Computed values

compound & space group & theory & electron band mass [m₀] & measured \\
\hline
GeAsP & P1 & r2SCAN+rVV10 & 0.26 & - \\
Mg2SiTe4 & Pnma & r2SCAN+rVV10 & 0.46 & - \\
Ag7NbS6 & Pc & r²SCAN & 0.31 & - \\
TlCaMnBr6 & P-3 & r2SCAN+U+rVV10 & 3.70 & - \\
TlGaP2S7 & C2 & r²SCAN & 1.40 & - \\
CaGa2Te4 & I422 & r2SCAN+rVV10 & 0.21 & - \\
CsTlGeF6 & P312 & r²SCAN & 1.10 & - \\
K4Br2ClF & Imma & r2SCAN+rVV10 & 0.45 & - \\
AgFe(SeO4)2 & C2/m & r2SCAN+U & 9.50 & - \\
BaAuPuTe3 & Cmcm & r2SCAN+rVV10 & 7.00 & - \\
Cs2ZnPo2 & Ibam & r2SCAN+rVV10 & 0.20 & - \\
CdHfO3 & Pnma & r²SCAN & 0.35 & - \\
MnScInTe3 & P21/m & r2SCAN+rVV10 & 1.20 & - \\
C6H6N2O & P21/c & r2SCAN+rVV10 & 4.30 & - \\
PbCuAsO4 & P-1 & r²SCAN & 0.77 & - \\
ZnS & P3m1 & r²SCAN & 0.21 & ZnS (phase not stated): electron mass = 0.28 m_e (300 K) \\
CsNa2PSe4 & I-42m & r2SCAN+rVV10 & 0.74 & - \\
BaMg2CrN4 & Pmn21 & r²SCAN & 3.70 & - \\
BaCoRuO5 & P-1 & r2SCAN+U & 1.30 & - \\
Na2BaOS & Cmcm & r²SCAN & 0.45 & - \\
C13H10ClNO2 & P-1 & r2SCAN+rVV10 & 5.70 & - \\
TlCuF2 & P21/m & r2SCAN+rVV10 & 0.99 & - \\
AgIn2Te3At & Cm & r2SCAN+rVV10 & 0.18 & - \\
C4H5N3O4S & P21/c & r2SCAN+rVV10 & 4.70 & - \\